Computed values

## monoclinic Sc4GeCBi in No. 11, neutral carbon monovacancy, 28-atom host supercell
DFT (PBEsol) results
electronic density of states near the Fermi level (within about 0.4 eV): 0.738 states/eV per atom

## orthorhombic Sc2Ni5Cu5 in No. 47, neutral scandium interstitial, 24-atom host supercell
DFT (PBEsol) results
electronic density of states near the Fermi level (within about 0.4 eV): 0.687 states/eV per atom